Simulation summary

Crystal & Space group & Functional & Result \\
\hline
Zr3TaN4 & Pmm2 & DFT-r2SCAN & EPC constant λ 0.521; electron mean free path at 300 K 5.784 nm \\
Ba$_{3}$Sc$_{4}$O$_{9}$ & R$\bar{3}$ & r²SCAN+rVV10 & electron effective mass 2.00 m_0 \\